Calculated properties

* GaPt/SiO2: r2SCAN with HSE06 band edges (remark: a learned potential made the glass; doubtful) barrier height ΦBp 4.90 eV
* F-43m GaSb(110) on P42/mnm SnO2(110): r2SCAN+rVV10 with HSE06 band edges hole barrier from GaSb into SnO2 3.07 eV, electron barrier from SnO2 into GaSb 0.834 eV
* WSTe on WSSe: r2SCAN+rVV10 with HSE06 band edges electron barrier from WSSe into WSTe 0.322 eV
* monolayer WS2 stacked on monolayer MoTeSe: HSE06 with r2SCAN's spin-orbit shift calculated energy gap of MoTeSe 1.59 eV, calculated energy gap of WS2 2.04 eV
* Zn0.25Mg0.75S0.8125Se0.1875/Ge heterojunction on a (110) Ge substrate: HSE06+SOC hole barrier from Zn0.25Mg0.75S0.8125Se0.1875 into Ge -2.73 eV, calculated energy gap of Zn0.25Mg0.75S0.8125Se0.1875 3.78 eV, calculated energy gap of Ge 0.716 eV
* KTaO3(110) (Pm-3m) on InP(110) (F-43m): r2SCAN+rVV10 work of separation 0.935 J/m2, shortest interatomic distance across the interface 2.23 Å, dipole potential step across the interface -1.19 eV
* Zr(0001) (P6_3/mmc) on Au(110) (Fm-3m), lattice match 4: r2SCAN+rVV10 work of separation 3.88 J/m2, shortest interatomic distance across the interface 2.73 Å, contact potential Vc -0.743 eV
* TiSi2(111) (Fddd) on NbN(10-11) (P-6m2): r2SCAN+rVV10 work of separation 3.08 J/m2, shortest interatomic distance across the interface 1.90 Å, contact potential Vc 0.945 eV